First-principles data

When an O vacancy with added F near the interface of amorphous Al2O3 on amorphous SiO2 (5.2 Å into the amorphous Al2O3 from interface 1) is calculated with r2SCAN (remark: one site in one model; a nearby site is lower; a lower state of another sort isn't counted; includes a wider rearrangement of the stack; a lower structure may be missing; not checked against measurements), the energy to release F to an interstitial site 5.1 Å into amorphous Al2O3, Fermi level at the VBM of amorphous Al2O3 is 1.51 eV and the EB, positive when bound, relative to interstitial F 5.1 Å deep in amorphous Al2O3, EF at the centre of the amorphous Al2O3 gap is 1.51 eV.